1. MnCoNi2B2 (space group Fmm2): MACE-MPA-0 (machine-learned potential) VRH shear modulus G 106.5 GPa, Young's modulus (Voigt–Reuss–Hill average) 270.6 GPa, VRH Poisson's ratio 0.270, longitudinal wave velocity of the polycrystalline aggregate 6.533 km/s, polycrystalline transverse sound velocity 3.666 km/s, ΘD (elastic) 587.6 K
2. ordered Sn0.5Ge0.5SSe (space group P2/m): PBE+D3(BJ) VRH shear modulus G 23.03 GPa, Young's modulus (Voigt–Reuss–Hill average) 57.64 GPa, VRH Poisson's ratio 0.252
3. Fe2CoNi (space group P4/mmm): MACE-MPA-0 (machine-learned potential) VRH shear modulus G 50.17 GPa, Young's modulus (Voigt–Reuss–Hill average) 135.5 GPa, C11 256.8 GPa, C12 50.70 GPa, C13 136.6 GPa, C33 199.1 GPa
4. HfZr5N6 (space group C2/m): PET-OMat-S (machine-learned potential) VRH shear modulus G 129.6 GPa, Young's modulus (Voigt–Reuss–Hill average) 329.1 GPa, VRH Poisson's ratio 0.270, longitudinal wave velocity of the polycrystalline aggregate 7.059 km/s, polycrystalline transverse sound velocity 3.964 km/s, ΘD (elastic) 572.7 K
5. Cu4Bi3SbS8 (space group Pm): PET-OMAD-S (machine-learned potential) VRH shear modulus G 24.02 GPa, Young's modulus (Voigt–Reuss–Hill average) 63.35 GPa, highest zone-center phonon frequency of the computed cell 327.8 cm⁻¹, energy of mixing ΔE_mix (reference states: CuBiS2 and CuSbS2, both in space group Pnma) 1.256 meV per atom, VRH Poisson's ratio 0.319, longitudinal wave velocity of the polycrystalline aggregate 3.795 km/s
6. W2MoSi6 (space group C2/m): PET-MAD-S 1.6 (machine-learned potential) VRH shear modulus G 173.0 GPa, Young's modulus (Voigt–Reuss–Hill average) 402.8 GPa, VRH Poisson's ratio 0.164, longitudinal wave velocity of the polycrystalline aggregate 7.008 km/s, polycrystalline transverse sound velocity 4.443 km/s, ΘD (elastic) 614.0 K
7. PbSi2Ge3 (space group P3m1): PET-OMat-S (machine-learned potential) VRH shear modulus G 28.60 GPa, Young's modulus (Voigt–Reuss–Hill average) 72.57 GPa, C11 91.16 GPa, C12 28.42 GPa, C13 33.74 GPa, C33 97.55 GPa
8. ordered W0.25Mo0.75 (space group Cmme): EAM (force field) VRH shear modulus G 132.5 GPa, Young's modulus (Voigt–Reuss–Hill average) 342.7 GPa
9. Fe4CoPt2Ni (space group Cm): PET-OMat-S (machine-learned potential) VRH shear modulus G 62.63 GPa, Young's modulus (Voigt–Reuss–Hill average) 166.0 GPa, VRH Poisson's ratio 0.325
10. ordered Ga0.2Al0.8As (space group R3m): SevenNet-l3i5 (machine-learned potential) VRH shear modulus G 30.59 GPa, Young's modulus (Voigt–Reuss–Hill average) 79.07 GPa
11. InAlCTe (space group R3m): MACE-MPA-0 (machine-learned potential) (remark: doubtful: it relaxed to a cell whose proportions differ from the given one's by over 8%) VRH shear modulus G 18.65 GPa, Young's modulus (Voigt–Reuss–Hill average) 50.90 GPa, C11 98.26 GPa, C12 38.07 GPa, C13 53.19 GPa, C33 80.13 GPa
12. Co3PdAg5Sn3 (space group P3m1): MACE-MPA-0 (machine-learned potential) VRH shear modulus G 11.25 GPa, Young's modulus (Voigt–Reuss–Hill average) 32.45 GPa, C11 145.1 GPa, C12 95.99 GPa, C13 66.22 GPa, C33 113.1 GPa
13. chalcopyrite silver aluminum telluride: WC VRH shear modulus G 15.53 GPa, Young's modulus (Voigt–Reuss–Hill average) 42.45 GPa, C11 68.78 GPa, C12 48.66 GPa, C13 45.55 GPa, C33 61.84 GPa
14. Hf2SnS3Se3 (space group Cm): PET-OMat-S+D3(BJ) (machine-learned potential) VRH shear modulus G 23.23 GPa, Young's modulus (Voigt–Reuss–Hill average) 58.12 GPa, VRH Poisson's ratio 0.251
15. CsRbSnCl6 (space group F-43m): DFT (PBEsol) VRH shear modulus G 6.48 GPa, Young's modulus (Voigt–Reuss–Hill average) 16.41 GPa, highest zone-center phonon frequency of the computed cell 296.4 cm⁻¹, energy of mixing ΔE_mix (reference states: Rb2SnCl6 and Cs2SnCl6, both in space group Fm-3m) 1.459 meV per atom, VRH Poisson's ratio 0.268, longitudinal wave velocity of the polycrystalline aggregate 2.447 km/s
16. CdHgZnTe3 (space group Imm2): SevenNet-l3i5 (machine-learned potential) VRH shear modulus G 14.07 GPa, Young's modulus (Voigt–Reuss–Hill average) 37.46 GPa, VRH Poisson's ratio 0.331, longitudinal wave velocity of the polycrystalline aggregate 3.006 km/s, polycrystalline transverse sound velocity 1.511 km/s, ΘD (elastic) 155.4 K
17. Fe3NiB4 (space group Pm): PET-OMat-S (machine-learned potential) VRH shear modulus G 141.4 GPa, Young's modulus (Voigt–Reuss–Hill average) 358.7 GPa, highest zone-center phonon frequency of the computed cell 770.0 cm⁻¹, energy of mixing ΔE_mix (reference states: FeB and NiB, both in space group Pnma) -1.398 meV per atom
18. ordered CdS0.2Se0.4Te0.4 (space group Cm): PET-OMat-S (machine-learned potential) VRH shear modulus G 14.97 GPa, Young's modulus (Voigt–Reuss–Hill average) 40.07 GPa, highest zone-center phonon frequency of the computed cell 245.9 cm⁻¹, VRH Poisson's ratio 0.338, longitudinal wave velocity of the polycrystalline aggregate 3.394 km/s, polycrystalline transverse sound velocity 1.679 km/s
19. ordered Al0.25In0.75P0.5As0.5 (space group Pm): DFT (PBEsol) VRH shear modulus G 32.14 GPa, Young's modulus (Voigt–Reuss–Hill average) 82.81 GPa, energy of mixing ΔE_mix (reference states: In2PAs and Al2PAs, both in space group Pmn21) 5.283 meV per atom
20. MgHf2O5 (space group Cmcm): MACE-MPA-0 (machine-learned potential) VRH shear modulus G 63.02 GPa, Young's modulus (Voigt–Reuss–Hill average) 163.3 GPa, VRH Poisson's ratio 0.296, longitudinal wave velocity of the polycrystalline aggregate 5.549 km/s, polycrystalline transverse sound velocity 2.988 km/s, ΘD (elastic) 416.4 K
21. ordered Mg0.5Zn0.25Hg0.25Se0.25Te0.75 (space group Pm): DFT (PBEsol) VRH shear modulus G 14.43 GPa, Young's modulus (Voigt–Reuss–Hill average) 38.81 GPa, highest zone-center phonon frequency of the computed cell 290.8 cm⁻¹, energy of mixing ΔE_mix (reference states: Mg2Hg2SeTe3 and Mg2Zn2SeTe3, both in space group Pm) 5.904 meV per atom
22. Ni6Cu2AgIn3 (space group P-6m2): PET-OMat-S (machine-learned potential) VRH shear modulus G 40.54 GPa, Young's modulus (Voigt–Reuss–Hill average) 108.5 GPa, C11 172.9 GPa, C12 97.40 GPa, C13 63.44 GPa, C33 210.4 GPa
23. MoSi4C5 (space group R3m): GFN1-xTB (tight binding) VRH shear modulus G 106.1 GPa, Young's modulus (Voigt–Reuss–Hill average) 264.3 GPa, C11 344.9 GPa, C12 115.9 GPa, C13 74.30 GPa, C33 339.9 GPa
24. In3Al2PAs4 (space group R3m): DFT (PBE) VRH shear modulus G 30.70 GPa, Young's modulus (Voigt–Reuss–Hill average) 78.10 GPa, C11 102.6 GPa, C12 35.98 GPa, C13 30.48 GPa, C33 114.7 GPa
25. ordered Ga0.8Al0.2As0.2P0.4Sb0.4 (space group Cm): PET-OMAD-S+D3(BJ) (machine-learned potential) VRH shear modulus G 35.57 GPa, Young's modulus (Voigt–Reuss–Hill average) 90.80 GPa, highest zone-center phonon frequency of the computed cell 421.7 cm⁻¹, energy of mixing ΔE_mix (reference states: Ga4AlAs3Sb2 and Ga4AlP3Sb2, both in space group Cm) 3.101 meV per atom
26. CoPt2Si6 (space group Immm): PET-OMat-S (machine-learned potential) VRH shear modulus G 31.08 GPa, Young's modulus (Voigt–Reuss–Hill average) 87.38 GPa, highest zone-center phonon frequency of the computed cell 398.8 cm⁻¹, VRH Poisson's ratio 0.406, longitudinal wave velocity of the polycrystalline aggregate 5.088 km/s, polycrystalline transverse sound velocity 2.026 km/s
27. silicon-I: r2SCAN meta-GGA VRH shear modulus G 68.53 GPa, Young's modulus (Voigt–Reuss–Hill average) 166.4 GPa, C11 167.7 GPa, C12 61.54 GPa, C44 81.32 GPa [experimental value: shear modulus = 64.1 GPa, Young's modulus = 165 GPa (single crystal, whisker), C11 = 165.7 GPa (cubic, single crystal), C12 = 65 GPa (298 K), C44 = 79.6 GPa (single crystal, 298 K, adiabatic)]
28. ordered Hf0.75Zr0.25Al3 (space group Amm2): SevenNet-0 (machine-learned potential) VRH shear modulus G 28.81 GPa, Young's modulus (Voigt–Reuss–Hill average) 79.01 GPa, highest zone-center phonon frequency of the computed cell 310.2 cm⁻¹, energy of mixing ΔE_mix (reference states: ZrAl3 and HfAl3, both in space group Fmmm) 0.347 meV per atom, VRH Poisson's ratio 0.371, longitudinal wave velocity of the polycrystalline aggregate 4.963 km/s
29. Hf4CN3 (space group C2/m): SevenNet-0 (machine-learned potential) VRH shear modulus G 108.9 GPa, Young's modulus (Voigt–Reuss–Hill average) 286.0 GPa, VRH Poisson's ratio 0.313, longitudinal wave velocity of the polycrystalline aggregate 5.460 km/s, polycrystalline transverse sound velocity 2.850 km/s, ΘD (elastic) 415.9 K
30. ordered NaBr0.75Cl0.25 (space group Pm-3m): DFT (PBEsol) VRH shear modulus G 12.89 GPa, Young's modulus (Voigt–Reuss–Hill average) 32.52 GPa, energy of mixing ΔE_mix (reference states: NaCl and NaBr, both in space group Fm-3m) 8.406 meV per atom, VRH Poisson's ratio 0.262, longitudinal wave velocity of the polycrystalline aggregate 3.615 km/s, polycrystalline transverse sound velocity 2.054 km/s
31. Os2P2NCl (space group Pc): DFT-LDA VRH shear modulus G 123.6 GPa, Young's modulus (Voigt–Reuss–Hill average) 311.6 GPa
32. NaLaZn4P4 (space group P2/m): PET-MAD-S 1.6 (machine-learned potential) VRH shear modulus G 39.56 GPa, Young's modulus (Voigt–Reuss–Hill average) 98.91 GPa, highest zone-center phonon frequency of the computed cell 339.7 cm⁻¹